DFT results

When Cu5InSi [P4/mmm] is calculated with DFT-r2SCAN, the volume-normalized absorption cross section of a small nanosphere in water (400–700 nm) is 24 μm²/μm³ and the volume-normalized absorption cross section of a small nanosphere in water (700–1350 nm) is 3.1 μm²/μm³. When Mg2Pd3Au4 [C2/m] is calculated with DFT-r2SCAN, the principal EFG component Vzz at the Mg site is 0.17 ×10²¹ V/m², the EFG asymmetry parameter η at the Mg site is 0.27, the magnitude of the Mg quadrupole coupling constant is 0.808 MHz and the highest ν_NQR(Mg) is 0.239 MHz.